Calculated properties

According to HSE06 hybrid DFT, MnPd8V2 (space group C2/m, No. 12) has a density of states within about 0.4 eV of the Fermi level of 0.388 states/eV per atom, a spin polarisation near the Fermi level of 21.04 % and a largest spin moment on one atom of 4.502 μB.

According to r2SCAN meta-GGA, a neutral Mo vacancy (next to 5 S and 1 Se) in NbMo3S7Se (space group Cm) (24-atom cell) (remark: doubtful: the cell, or its vacuum, may be too small for this result) has a density of states within about 0.4 eV of the Fermi level of 0.410 states/eV per atom.

According to DFT (PBEsol), the neutral Si vacancy in Ge2RhSiSr (space group I4mm, No. 107) (45-atom cell, from the pure elements) (remark: doubtful) has a formation energy of 1.70 eV.

At the GAM level, Bi substituting for Pb in pyrite-type PbO2 (space group Pa-3) (1 in 16) shows a calculated gap between filled and empty levels of 0.000 eV.

At the vdW-DF2 level, Lu incorporated on the Mn sublattice (next to 8 Mn) in D03 trimanganese silicide (1 in 24) (remark: doubtful) shows a density of states within about 0.4 eV of the Fermi level of 1.022 states/eV per atom, a spin polarisation near the Fermi level of 63.01 %, a net spin moment of the cell of 4.559 μB and a largest spin moment on one atom of 2.214 μB.

According to PET-OMat-S (machine-learned potential), the neutral Mg vacancy (next to 2 S and 2 Se) in Mg3Pb3S4Se2 (space group C2, No. 5) (36-atom cell, from the pure elements) has a formation energy of 3.32 eV.

At the r2SCAN meta-GGA level, CuFSSr(100) surface (space group P4/nmm, No. 129) (17.5 Å film) shows a surface energy of 0.70 J/m2.

At the r²SCAN+D3(BJ) level, a neutral S self-interstitial in HfSTe (space group P21/m, No. 11) (24-atom cell) shows a calculated widest gap near the Fermi level of 0.424 eV and a calculated gap between filled and empty levels of 0.424 eV.